| crystal | symmetry | system | method | remark | result |
|---|---|---|---|---|---|
| ZnHgSe2 | Cm | - | r²SCAN | - | frequency of the lowest Γ-point optical mode (negative values denote imaginary frequencies) 16.85 1/cm |
| YZr4O9 | P1 | at 2.5 GPa | r²SCAN | - | frequency of the lowest Γ-point optical mode (negative values denote imaginary frequencies) 99.72 1/cm |
| cesium gallium chloride (Cs$_2$GaCl$_5$) | I4mm | - | r²SCAN | - | frequency of the lowest Γ-point optical mode (negative values denote imaginary frequencies) 38.51 1/cm; orientationally averaged electronic relative permittivity ε$_r$,∞ 2.485; long-wavelength refractive index n$_∞$ averaged over polarisation directions 1.576; birefringence Δn (n$_e$ − n$_o$) -0.035 |
| TaPt | Cmcm | -1.5% biaxial strain in the (010) plane | r²SCAN | - | frequency of the lowest Γ-point optical mode (negative values denote imaginary frequencies) 88.90 1/cm |
| ordered HgS$_{0.25}$Se$_{0.75}$ | R3m | - | GGA-PBEsol | - | frequency of the lowest Γ-point optical mode (negative values denote imaginary frequencies) 18.48 1/cm; Tr(κ$_L$)/3 at 300 K 0.915 W/(m·K); lattice thermal conductivity perpendicular to the c axis at 300 K 0.977 W/(m·K); mean phonon thermal conductivity κ$_{ph}$ at 300 K, excluding phonon-isotope scattering 0.918 W/(m·K) |
| AgCuSc2Se4 | I-4 | at 4 GPa | PET-OMAD-S+D3(BJ) (machine-learned potential) | - | frequency of the lowest Γ-point optical mode (negative values denote imaginary frequencies) -45.91 1/cm |
| Nb$_2$FePtSn$_2$ intermetallic | I-42d | (100)-plane biaxial strain: +1.5% | r²SCAN | - | frequency of the lowest Γ-point optical mode (negative values denote imaginary frequencies) 92.17 1/cm |
| magnesium aluminum selenide (MgAl$_2$Se$_4$) | I-4 | - | PET-MAD-S 1.6 (machine-learned potential) | - | frequency of the lowest Γ-point optical mode (negative values denote imaginary frequencies) 86.14 1/cm; Tr(κ$_L$)/3 at 300 K 9.084 W/(m·K); lattice thermal conductivity perpendicular to the c axis at 300 K 8.292 W/(m·K); κ$_L$,c(300 K) 10.67 W/(m·K); mean phonon thermal conductivity κ$_{ph}$ at 300 K, excluding phonon-isotope scattering 9.491 W/(m·K) |
| RbSrRhF6 | P312 | - | r²SCAN | - | frequency of the lowest Γ-point optical mode (negative values denote imaginary frequencies) -62.89 1/cm; orientationally averaged electronic relative permittivity ε$_r$,∞ 2.315; long-wavelength refractive index n$_∞$ averaged over polarisation directions 1.522; birefringence Δn (n$_e$ − n$_o$) -0.024 |
| strontium calcium oxide (SrCa$_2$O$_3$) | Immm | - | GGA-PBEsol | - | frequency of the lowest Γ-point optical mode (negative values denote imaginary frequencies) -193.1 1/cm; orientationally averaged electronic relative permittivity ε$_r$,∞ 3.872; long-wavelength refractive index n$_∞$ averaged over polarisation directions 1.968 |
| hafnium tungsten nitride (HfWN) | P31m | - | GGA-PBEsol | - | frequency of the lowest Γ-point optical mode (negative values denote imaginary frequencies) 107.7 1/cm; ρ$_{ab}$ (phonon-limited, 300 K) 44.91 μΩ cm; phonon contribution to the c-axis resistivity at 300 K 23.78 μΩ cm; electron-phonon coupling constant λ 0.353; electronic MFP λ$_e$ (T = 300 K) 5.732 nm |
| zinc hafnium nitride (ZnHfN$_2$) | I-42d | +2.4% biaxial strain parallel to (001), zero out-of-plane strain | r²SCAN | - | frequency of the lowest Γ-point optical mode (negative values denote imaginary frequencies) 138.6 1/cm; orientationally averaged electronic relative permittivity ε$_r$,∞ 6.216; long-wavelength refractive index n$_∞$ averaged over polarisation directions 2.493; birefringence Δn (n$_e$ − n$_o$) 0.037 |
| Cd$_2$HgSTe$_2$ | I-4m2 | - | PET-OMAD-S+D3(BJ) (machine-learned potential) | - | frequency of the lowest Γ-point optical mode (negative values denote imaginary frequencies) 15.92 1/cm |
| silver manganese gallium telluride (AgMn$_2$GaTe$_4$) | I-42m | - | r²SCAN | not the ground state | frequency of the lowest Γ-point optical mode (negative values denote imaginary frequencies) 37.52 1/cm |
| SC16 gallium monoarsenide | - | - | GAM | - | frequency of the lowest Γ-point optical mode (negative values denote imaginary frequencies) 67.35 1/cm |
| MoSTe | F-43m | - | r²SCAN | - | frequency of the lowest Γ-point optical mode (negative values denote imaginary frequencies) 76.83 1/cm |
| ordered Sn$_{0.3}$Si$_{0.7}$ | I-4m2 | fixed Ge$_3$Si$_7$ cell | GFN1-xTB (tight binding) | - | frequency of the lowest Γ-point optical mode (negative values denote imaginary frequencies) -55.39 1/cm |
| AsCs$_2$F$_6$Rb | Fm-3m | - | r²SCAN | - | frequency of the lowest Γ-point optical mode (negative values denote imaginary frequencies) -74.47 1/cm; orientationally averaged electronic relative permittivity ε$_r$,∞ 2.390; long-wavelength refractive index n$_∞$ averaged over polarisation directions 1.546; birefringence Δn (n$_e$ − n$_o$) 0.000 |
| AgCdCuSe$_4$Si | I-4 | ε_[110] = +1.2%, uniaxial | SevenNet-0 (machine-learned potential) | - | frequency of the lowest Γ-point optical mode (negative values denote imaginary frequencies) 34.53 1/cm |
| RbK3Na2P2 | P3m1 | in the unit cell of RbK3Na2As2 | HSE06 | - | frequency of the lowest Γ-point optical mode (negative values denote imaginary frequencies) 57.91 1/cm |
| Hg$_3$S$_2$Te | C2 | fixed Cd$_3$TeS$_2$ cell | HSE06 | - | frequency of the lowest Γ-point optical mode (negative values denote imaginary frequencies) 22.90 1/cm |
| Mo6RuAg | Pm-3 | - | PET-OMat-S (machine-learned potential) | - | frequency of the lowest Γ-point optical mode (negative values denote imaginary frequencies) 102.0 1/cm |
| S$_5$TeZn$_6$ | P3m1 | - | PET-OMat-S (machine-learned potential) | - | frequency of the lowest Γ-point optical mode (negative values denote imaginary frequencies) 32.71 1/cm; Tr(κ$_L$)/3 at 300 K 7.839 W/(m·K); lattice thermal conductivity perpendicular to the c axis at 300 K 8.917 W/(m·K); κ$_L$,c(300 K) 5.682 W/(m·K); mean phonon thermal conductivity κ$_{ph}$ at 300 K, excluding phonon-isotope scattering 8.111 W/(m·K) |
| Nb$_2$W$_3$Cr$_4$ intermetallic | P-3m1 | - | r²SCAN | - | frequency of the lowest Γ-point optical mode (negative values denote imaginary frequencies) 120.6 1/cm |
| ScZrBi intermetallic | I4/mmm | - | PET-OMAD-S (machine-learned potential) | - | frequency of the lowest Γ-point optical mode (negative values denote imaginary frequencies) 66.91 1/cm |
| HfS$_2$Se$_4$Sn$_2$ | P3m1 | - | r²SCAN+D3(BJ) | - | frequency of the lowest Γ-point optical mode (negative values denote imaginary frequencies) 17.36 1/cm |
| Y$_2$Pt$_2$In intermetallic | Immm | - | PET-OMat-S (machine-learned potential) | - | frequency of the lowest Γ-point optical mode (negative values denote imaginary frequencies) 43.78 1/cm |
| Al5Sb3As2 | Cm | +2.25% biaxial strain in the (001) plane | GGA-PBEsol | - | frequency of the lowest Γ-point optical mode (negative values denote imaginary frequencies) 59.12 1/cm |
| MgPbCdZnTe4 | No. 10 | - | GGA-PBEsol | - | frequency of the lowest Γ-point optical mode (negative values denote imaginary frequencies) -30.14 1/cm |
| silver indium ditelluride | I-42d | under 1 GPa | r²SCAN | - | frequency of the lowest Γ-point optical mode (negative values denote imaginary frequencies) 26.09 1/cm |
| As$_3$Ga$_4$InP$_2$ | R3m | (0001)-plane biaxial strain: -2.4% | MACE-MPA-0 (machine-learned potential) | - | frequency of the lowest Γ-point optical mode (negative values denote imaginary frequencies) 39.20 1/cm |
| La$_2$O$_4$SeTeY$_2$ | Amm2 | (001)-plane biaxial strain: -1% | GGA-PBEsol | - | frequency of the lowest Γ-point optical mode (negative values denote imaginary frequencies) 67.95 1/cm; orientationally averaged electronic relative permittivity ε$_r$,∞ 6.763; long-wavelength refractive index n$_∞$ averaged over polarisation directions 2.601 |